Formula & Space group & System & Theory & Vertical distance of chlorine above the slab's uppermost atom [angstrom] & Shortest Cl(ads)–Ir interatomic distance [angstrom] \\
\hline
Ir & Fm-3m & free-standing (100) slab, 0.77 nm thick,, 4 atomic layers thick, top surface covered by an ordered chlorine overlayer at 6.7 atoms nm⁻² & r2SCAN meta-GGA & 1.92 & 2.38 \\